{"formula": "Al3AgSc4", "sg": "Pmmm", "xc": "DFT (r2SCAN)", "electrons per atom (filled shells, Sc 3d)": 1.9, "band centre from the Fermi level (filled shells, Sc 3d) [eV]": -1.82, "electrons per atom (filled shells, Ag 4d)": 9.7, "band centre from the Fermi level (filled shells, Ag 4d) [eV]": -5.37, "electrons per atom (filled shells, Al 3p)": 2.5, "band centre from the Fermi level (filled shells, Al 3p) [eV]": -2.58}
{"formula": "Li6NI3", "sg": "I4/m", "xc": "DFT (r2SCAN)", "electrons per atom (filled shells, N 2p)": 5.1, "band centre from the valence band top (filled shells, N 2p) [eV]": -0.21, "electrons per atom (filled shells, I 5p)": 5.6, "band centre from the valence band top (filled shells, I 5p) [eV]": -2.76}
{"formula": "Ag12Ga3Sn", "sg": "P4/mmm", "xc": "DFT (r2SCAN)", "electrons per atom (filled shells, Ag 4d)": 9.8, "band centre from the Fermi level (filled shells, Ag 4d) [eV]": -5.08, "electrons per atom (filled shells, Ga 4s)": 1.5, "band centre from the Fermi level (filled shells, Ga 4s) [eV]": -6.36, "electrons per atom (filled shells, Ga 4p)": 2.5, "band centre from the Fermi level (filled shells, Ga 4p) [eV]": -3.33}
{"formula": "Ga16Pd3Sc4", "sg": "P4/mmm", "xc": "DFT (r2SCAN)", "electrons per atom (filled shells, Ga 4p)": 2.1, "band centre from the Fermi level (filled shells, Ga 4p) [eV]": -4.06}
{"formula": "Ga4ZnRh3Sr2", "sg": "P-4m2", "xc": "DFT (r2SCAN)", "electrons per atom (filled shells, Rh 4d)": 8.6, "band centre from the Fermi level (filled shells, Rh 4d) [eV]": -2.31, "electrons per atom (filled shells, Zn 3d)": 9.9, "band centre from the Fermi level (filled shells, Zn 3d) [eV]": -7.62, "electrons per atom (filled shells, Ga 4s)": 1.3, "band centre from the Fermi level (filled shells, Ga 4s) [eV]": -6.67}
{"formula": "Cs3SeO4F", "sg": "I4/mcm", "xc": "DFT (r2SCAN)", "electrons per atom (filled shells, F 2p)": 5.9, "band centre from the valence band top (filled shells, F 2p) [eV]": -0.65}
{"formula": "LiTlUSe3", "sg": "Cmcm", "xc": "r2SCAN+rVV10", "electrons per atom (filled shells, Tl 6s)": 1.9, "band centre from the valence band top (filled shells, Tl 6s) [eV]": -4.72, "electrons per atom (filled shells, Tl 6p)": 0.9, "electrons per atom (filled shells, U 6d)": 2.4, "electrons per atom (filled shells, U 5f)": 2.9, "band centre from the valence band top (filled shells, U 5f) [eV]": -0.68}
{"formula": "HfAc2Rb2S6", "sg": "C2/m", "xc": "r2SCAN+rVV10", "electrons per atom (filled shells, S 3p)": 4.8, "band centre from the valence band top (filled shells, S 3p) [eV]": -1.24}
{"formula": "AlGa2SrGe", "sg": "Imm2", "xc": "DFT (r2SCAN)", "electrons per atom (filled shells, Ge 4s)": 1.3, "band centre from the Fermi level (filled shells, Ge 4s) [eV]": -9.14, "electrons per atom (filled shells, Ge 4p)": 3.1, "band centre from the Fermi level (filled shells, Ge 4p) [eV]": -3.67}
{"formula": "Mn2Pd9Sb", "sg": "P4/mmm", "xc": "DFT (r2SCAN)", "electrons per atom (filled shells, Sb 5p)": 3.0, "band centre from the Fermi level (filled shells, Sb 5p) [eV]": -4.94}
{"formula": "AgAc2O4", "sg": "I4/mmm", "xc": "DFT (r2SCAN)", "electrons per atom (filled shells, Ag 4d)": 9.4, "band centre from the Fermi level (filled shells, Ag 4d) [eV]": -4.10, "electrons per atom (filled shells, Ac 6d)": 1.1, "band centre from the Fermi level (filled shells, Ac 6d) [eV]": -2.31, "electrons per atom (filled shells, Ac 5f)": 0.4, "band centre from the Fermi level (filled shells, Ac 5f) [eV]": -1.73}
{"formula": "In6Pd6La", "sg": "Immm", "xc": "DFT (r2SCAN)", "electrons per atom (filled shells, La 5d)": 2.3, "band centre from the Fermi level (filled shells, La 5d) [eV]": -2.56, "electrons per atom (filled shells, La 4f)": 0.2, "band centre from the Fermi level (filled shells, La 4f) [eV]": -1.83, "electrons per atom (filled shells, Pd 4d)": 9.3, "band centre from the Fermi level (filled shells, Pd 4d) [eV]": -3.11}
{"formula": "Cs8HI4Br3", "sg": "R-3m", "xc": "r2SCAN+rVV10", "electrons per atom (filled shells, Br 4p)": 5.8, "band centre from the valence band top (filled shells, Br 4p) [eV]": -2.24}
{"formula": "PdCo2La6", "sg": "P-31m", "xc": "r2SCAN+rVV10", "electrons per atom (filled shells, La 5d)": 2.2, "band centre from the Fermi level (filled shells, La 5d) [eV]": -1.57, "electrons per atom (filled shells, La 4f)": 0.2, "band centre from the Fermi level (filled shells, La 4f) [eV]": -1.55, "electrons per atom (filled shells, Co 3d)": 8.0, "band centre from the Fermi level (filled shells, Co 3d) [eV]": -1.79}
{"formula": "Be2PbK2F8", "sg": "R-3m", "xc": "DFT (r2SCAN)", "electrons per atom (filled shells, K 3p)": 6.0, "band centre from the valence band top (filled shells, K 3p) [eV]": -9.89, "electrons per atom (filled shells, Pb 6s)": 1.9, "band centre from the valence band top (filled shells, Pb 6s) [eV]": -3.91, "electrons per atom (filled shells, Pb 6p)": 0.6, "band centre from the valence band top (filled shells, Pb 6p) [eV]": -2.73}
{"formula": "La8AsP3S4", "sg": "R-3m", "xc": "r2SCAN+rVV10", "electrons per atom (filled shells, La 5d)": 2.0, "electrons per atom (filled shells, La 4f)": 0.2, "band centre from the Fermi level (filled shells, La 4f) [eV]": -2.43, "electrons per atom (filled shells, As 4s)": 1.4, "band centre from the Fermi level (filled shells, As 4s) [eV]": -10.48, "electrons per atom (filled shells, As 4p)": 3.7}
{"formula": "Bi3Y2La", "sg": "Immm", "xc": "r2SCAN+rVV10", "electrons per atom (filled shells, Bi 6p)": 3.8, "band centre from the Fermi level (filled shells, Bi 6p) [eV]": -2.10}
{"formula": "TiNiSi-type CoMnGe", "xc": "DFT (r2SCAN)", "electrons per atom (filled shells, Mn 3d)": 5.7, "band centre from the Fermi level (filled shells, Mn 3d) [eV]": -2.88, "electrons per atom (filled shells, Co 3d)": 8.0, "band centre from the Fermi level (filled shells, Co 3d) [eV]": -1.93, "electrons per atom (filled shells, Ge 4s)": 1.5, "band centre from the Fermi level (filled shells, Ge 4s) [eV]": -9.81}
{"formula": "FeHf3Sc3Te2", "sg": "Amm2", "xc": "DFT (r2SCAN)", "electrons per atom (filled shells, Sc 3d)": 2.0, "band centre from the Fermi level (filled shells, Sc 3d) [eV]": -1.69, "electrons per atom (filled shells, Hf 5d)": 3.2, "band centre from the Fermi level (filled shells, Hf 5d) [eV]": -1.80, "electrons per atom (filled shells, Fe 3d)": 6.8, "band centre from the Fermi level (filled shells, Fe 3d) [eV]": -2.19}
{"formula": "C6H16GaNO", "sg": "P21", "xc": "r2SCAN+rVV10", "electrons per atom (filled shells, N 2p)": 3.6, "band centre from the valence band top (filled shells, N 2p) [eV]": -4.97, "electrons per atom (filled shells, H 1s)": 0.7, "band centre from the valence band top (filled shells, H 1s) [eV]": -5.26, "electrons per atom (filled shells, Ga 4s)": 0.8, "band centre from the valence band top (filled shells, Ga 4s) [eV]": -5.40}
{"formula": "C16H17ClO2Sn", "sg": "Cc", "xc": "r2SCAN+rVV10", "electrons per atom (filled shells, Sn 5s)": 1.1, "band centre from the valence band top (filled shells, Sn 5s) [eV]": -6.10, "electrons per atom (filled shells, Sn 5p)": 1.5, "band centre from the valence band top (filled shells, Sn 5p) [eV]": -2.47, "electrons per atom (filled shells, H 1s)": 0.7, "band centre from the valence band top (filled shells, H 1s) [eV]": -4.78}
{"formula": "ZnPdCoHf", "sg": "F-43m", "xc": "DFT (r2SCAN)", "electrons per atom (filled shells, Zn 3d)": 9.9, "band centre from the Fermi level (filled shells, Zn 3d) [eV]": -7.18}
{"formula": "In3CeBr6", "sg": "P21/c", "xc": "r2SCAN+U", "electrons per atom (filled shells, Ce 5d)": 1.6, "electrons per atom (filled shells, Ce 4f)": 1.2, "band centre from the valence band top (filled shells, Ce 4f) [eV]": -0.11, "electrons per atom (filled shells, In 5s)": 1.9, "band centre from the valence band top (filled shells, In 5s) [eV]": -2.47, "electrons per atom (filled shells, In 5p)": 0.8}
{"formula": "Sn2PtRuTa2", "sg": "I-42d", "xc": "DFT (r2SCAN)", "electrons per atom (filled shells, Ta 5d)": 3.8, "band centre from the valence band top (filled shells, Ta 5d) [eV]": -2.04, "electrons per atom (filled shells, Ru 4d)": 7.4, "band centre from the valence band top (filled shells, Ru 4d) [eV]": -2.26, "electrons per atom (filled shells, Pt 5d)": 8.8, "band centre from the valence band top (filled shells, Pt 5d) [eV]": -4.30}